First-principles data

half-Heusler NbCoGe, neutral native cobalt interstitial, 48-atom cell, chemical potentials of the pure elements
functional: AM05
remark: doubtful: it includes the strain energy of another functional's geometry
defect formation energy: 1.3 eV

Sc3Hf5N8 [#166], neutral vacant nitrogen site (next to 4 Hf and 2 Sc), 32-atom cell, chemical potentials of the pure elements
functional: HSE
remark: doubtful: it includes the strain energy of another functional's geometry
defect formation energy: 3.7 eV

As2O3, neutral O vacancy (site 2 of 3) in a sheet, 20-atom cell, O-rich
functional: r2SCAN+rVV10
remark: doubtful: it includes the strain energy of another functional's geometry
defect formation energy: 3.2 eV

ordered Ga0.4Al0.6N [#160], neutral vacant nitrogen site (site 5 of 5), 40-atom cell, chemical potentials of the pure elements
functional: GGA-PBEsol
defect formation energy: 5.1 eV

Mn6N [#12], neutral vacant manganese site, 28-atom simulation cell, Mn-rich chemical potentials
functional: r²SCAN
remark: doubtful: the cells may be in different spin or electronic states, so their differences needn't come from the stated change
defect formation energy: -5.3 eV

ordered KTa0.75Nb0.25O3 [#229], neutral vacant potassium site, 40-atom cell, chemical potentials of the pure elements
functional: optB86b-vdW
remark: doubtful: it includes the strain energy of another functional's geometry
defect formation energy: 4.7 eV

Sc3Cu2Ga9 [#71], neutral vacant copper site, 42-atom cell, chemical potentials of the pure elements
functional: HSE
remark: doubtful: it includes the strain energy of another functional's geometry
defect formation energy: 0.5 eV

InGa6AsSb6 [#1], neutral vacant gallium site (site 3 of 6), 42-atom cell, chemical potentials of the pure elements
functional: GGA-PBEsol
remark: doubtful: it includes the strain energy of another functional's geometry
defect formation energy: 1.8 eV

LaSnSe [I4/mmm], neutral Se interstitial, 30-atom cell, from the pure elements
functional: optPBE-vdW
remark: doubtful: it includes the strain energy of another functional's geometry
defect formation energy: -0.2 eV

Nb2Ru7Al5 [#10], neutral niobium on the aluminum site (next to 6 Al and 8 Ru), 28-atom cell, chemical potentials of the pure elements
functional: GGA-PBEsol
defect formation energy: 0.2 eV

ZrRu6P4 [#187], neutral phosphorus on the ruthenium site (4-fold site), 33-atom cell, chemical potentials of the pure elements
functional: HSE
remark: doubtful: it includes the strain energy of another functional's geometry
defect formation energy: 3.1 eV

CaLa3Fe4O12 [#6], neutral vacant oxygen site (site 2 of 8), 40-atom cell, chemical potentials of the pure elements
functional: GGA-PBEsol
remark: doubtful
defect formation energy: 3.4 eV

ordered ZnSe0.375Te0.625 [#8], neutral selenium on the tellurium site (site 3 of 5), 32-atom cell, chemical potentials of the pure elements
functional: r²SCAN
remark: doubtful: it includes the strain energy of another functional's geometry
defect formation energy: -0.6 eV

Hf2Ta2C3 [#160], neutral vacant tantalum site (3-fold site), 28-atom cell, chemical potentials of the pure elements
functional: r2SCAN+SOC
remark: doubtful: it includes the strain energy of another functional's geometry
defect formation energy: 4.4 eV

Ba3Sc2TaO9 [#164], neutral barium on the scandium site, 30-atom cell, chemical potentials of the pure elements
functional: r2SCAN+SOC
remark: doubtful: it includes the strain energy of another functional's geometry
defect formation energy: 6.2 eV

Nb2W3MoC6 [Pmm2], neutral C vacancy (site 3 of 6), 48-atom cell, from the pure elements
functional: PET-OMat-S (machine-learned potential)
defect formation energy: 2.6 eV